Simulation summary

orthorhombic BiCoMg2O6 (Cmcm) by PBE+U → total magnetic moment per atom 0.00 Bohr magnetons per atom